DFT results

ordered ZrSe<sub>1.75</sub>S<sub>0.25</sub> (Cm) was studied in r²SCAN+D3(BJ), where its E<sub>f</sub> equals -1.6 eV/atom.
Al<sub>3</sub>CdLa<sub>6</sub>Zn<sub>2</sub> (Cmmm) was studied in r²SCAN+D4+SOC, where its E<sub>f</sub> equals -0.4 eV/atom.
Ga<sub>3</sub>P<sub>4</sub>Sb (P3m1) was studied in hybrid DFT (HSE06), where its E<sub>f</sub> equals -0.2 eV/atom.
Within r²SCAN+SOC, AgAuCd<sub>2</sub> (Fm-3m) is found to have an E<sub>f</sub> of -0.2 eV/atom.
AgLaOS (Cmme) was studied in DFT (r2SCAN), where its E<sub>f</sub> equals -2.2 eV/atom.
MgCdGe2P3As (P1) was studied in vdW-DF3-opt1 (remark: doubtful: it includes the strain energy of another functional's geometry), where its E<sub>f</sub> equals -0.2 eV/atom.
Within DFT (r2SCAN), In<sub>2</sub>Mg<sub>6</sub>N (P4/mmm) is found to have an E<sub>f</sub> of -0.3 eV/atom.
Within revTPSS, CdSe<sub>3</sub>TeZn<sub>3</sub> (R3m) is found to have an E<sub>f</sub> of -0.5 eV/atom.
HfO<sub>8</sub>Ti<sub>2</sub>Zr (Imm2) was studied in DFT (r2SCAN), where its E<sub>f</sub> equals -3.6 eV/atom.
BaCaLaNbO<sub>6</sub> (Cm) was studied in DFT (r2SCAN), where its E<sub>f</sub> equals -3.3 eV/atom.
Within DFT (PBEsol), BePb<sub>2</sub>SSe<sub>2</sub> (P-3m1) is found to have an E<sub>f</sub> of -0.4 eV/atom.
ordered AlAs<sub>0.25</sub>Sb<sub>0.75</sub> (R3m) was studied in TPSS (remark: doubtful: it includes the strain energy of another functional's geometry), where its E<sub>f</sub> equals -0.2 eV/atom.
CsP<sub>2</sub>RbSr<sub>2</sub> (P4mm) was studied in DFT (r2SCAN), where its E<sub>f</sub> equals -0.9 eV/atom.
Al<sub>5</sub>As<sub>4</sub>In<sub>2</sub>P<sub>3</sub> (R3m) was studied in DFT-LDA, where its E<sub>f</sub> equals -0.4 eV/atom.
ordered Cd<sub>0.75</sub>Hg<sub>0.25</sub>Se (R3m) was studied in SevenNet-0 (machine-learned potential), where its E<sub>f</sub> equals -0.5 eV/atom.
Within RPA@r²SCAN, MgZr (P4/nmm) is found to have an E<sub>f</sub> of 0.0 eV/atom.
Rb3Ag2I5 (Immm) was studied in DFT-LDA (remark: doubtful: it includes the strain energy of another functional's geometry), where its E<sub>f</sub> equals -1.2 eV/atom.
Within vdW-DF3-opt2, Al<sub>2</sub>As<sub>2</sub>BP (Immm) is found to have an E<sub>f</sub> of 0.2 eV/atom.
Mg2Cd3ZnTe6 (C222) was studied in DFT (PBEsol), where its E<sub>f</sub> equals -0.5 eV/atom.
Ga4P2AsSb (I-42m) was studied in r²SCAN+rVV10, where its E<sub>f</sub> equals -0.4 eV/atom.
InNi<sub>6</sub>Ta (P-6m2) was studied in hybrid DFT (HSE06) (remark: doubtful: it includes the strain energy of another functional's geometry), where its E<sub>f</sub> equals -0.1 eV/atom.
CaSc2PdPt (Cmcm) was studied in DFT (PBEsol), where its E<sub>f</sub> equals -0.8 eV/atom.
Within OFR2, AlBaNbO<sub>6</sub>Sr (F-43m) is found to have an E<sub>f</sub> of -3.1 eV/atom.
Zn3SeTe2 (Pmm2) was studied in vdW-DF3-opt2 (remark: doubtful: it includes the strain energy of another functional's geometry), where its E<sub>f</sub> equals -0.5 eV/atom.
Within PET-OMat-S+D3(BJ) (machine-learned potential), CsMgP (P4/nmm) is found to have an E<sub>f</sub> of -0.7 eV/atom.
Within DFT (PBEsol), PoAl2S4 (I4/m) is found to have an E<sub>f</sub> of -0.8 eV/atom.
Within SevenNet-l3i5 (machine-learned potential), ordered Mg<sub>0.5</sub>Zn<sub>0.5</sub>O (C2/c) is found to have an E<sub>f</sub> of -1.9 eV/atom.
Within r²SCAN+D3(BJ), Re<sub>3</sub>S<sub>3</sub>Se<sub>2</sub>Te (P3m1) (remark: doubtful) is found to have an E<sub>f</sub> of -0.2 eV/atom.
Experiment gives Pd2Si (P-62m) a formation enthalpy of -240.2 kJ/mol. palladosilicide (Pd<sub>2</sub>Si) was studied in AM05, where its E<sub>f</sub> equals -0.8 eV/atom.
CLaRu<sub>2</sub>Zn<sub>2</sub> (P4/mmm) was studied in hybrid DFT (HSE06), where its E<sub>f</sub> equals -0.4 eV/atom.
HfSn2Se6 (R-3) was studied in DFT (PBEsol) (remark: doubtful: it includes the strain energy of another functional's geometry), where its E<sub>f</sub> equals -0.6 eV/atom.
Sr6S5Te (C2/m) was studied in DFT (r2SCAN), where its E<sub>f</sub> equals -2.4 eV/atom.